Calculated properties

We ran SevenNet-0 (machine-learned potential) on CrPt2 (I4/mmm) and found that its formation enthalpy is -0.28 eV/atom.
When PbMg2ZnSe4 (Pm, no. 6) is calculated with HSE06 (remark: doubtful: it includes the strain energy of another functional's geometry), the formation enthalpy is -0.98 eV/atom.
We ran MACE-MPA-0 (machine-learned potential) on MgCdSn2O6 (R3) and found that its formation enthalpy is -1.91 eV/atom.
We ran r2SCAN+D3(BJ) on C34H24O2 (C2/c, no. 15) and found that its formation enthalpy is -0.07 eV/atom.
We ran PBEsol on Ag4TeSe2 (P1, no. 1) and found that its formation enthalpy is 0.01 eV/atom.
We ran SevenNet-0 (machine-learned potential) on TiFeIr6 (P-6m2, no. 187) (remark: not the ground state) and found that its formation enthalpy is -0.35 eV/atom.
When Ba5BiPO2 (Cm) is calculated with MACE-MPA-0 (machine-learned potential), the formation enthalpy is -1.64 eV/atom.
We ran PBEsol on HfZr3Sb2P2 (P3m1) and found that its formation enthalpy is -1.19 eV/atom.
When Zr4FeNiSb2 (Pm, no. 6) is calculated with HSE06, the formation enthalpy is -0.47 eV/atom.
When TlZnI3 (C2/m) is calculated with r2SCAN+rVV10, the formation enthalpy is -0.91 eV/atom.
When TaNbS4 (P1, no. 1) is calculated with rev-vdW-DF2, the formation enthalpy is -1.21 eV/atom.
When Ta6Bi2P (P-62m) is calculated with SCAN+rVV10, the formation enthalpy is 0.03 eV/atom.
We ran PBEsol on Zr4HfCrN6 (C2/m, no. 12) and found that its formation enthalpy is -1.42 eV/atom.
We ran HSE06 on Y2Ni2O7 (Fd-3m, no. 227) and found that its formation enthalpy is -2.09 eV/atom.
When VNi7 (Fm-3m, no. 225) is calculated with r²SCAN (remark: doubtful: it includes the strain energy of another functional's geometry), the formation enthalpy is -0.04 eV/atom.
When URh2Si2 (I4/mmm, no. 139) is calculated with PBEsol, the formation enthalpy is -0.80 eV/atom.
When Pd5Al3 (Cmmm, no. 65) is calculated with PBEsol, the formation enthalpy is -0.86 eV/atom.
We ran PBEsol on Al4NAsSb2 (P3m1, no. 156) and found that its formation enthalpy is -0.11 eV/atom.
When La4TiZrO10 (Amm2, no. 38) is calculated with PBEsol, the formation enthalpy is -3.42 eV/atom.
We ran MACE-MPA-0 (machine-learned potential) on Mg3Ni3P4 (P-43m, no. 215) and found that its formation enthalpy is -0.41 eV/atom.
When Zn4Se3 (R-3m) is calculated with r2SCAN+D3(BJ), the formation enthalpy is -0.30 eV/atom.
We ran PET-OMAD-S (machine-learned potential) on Sc2PdCu (P4/mmm, no. 123) and found that its formation enthalpy is -0.59 eV/atom.
We ran HSE06 on MgSn2P2 (R-3m, no. 166) and found that its formation enthalpy is -0.22 eV/atom.
We ran BEEF-vdW on NbGa12 (Im-3, no. 204) and found that its formation enthalpy is -0.05 eV/atom.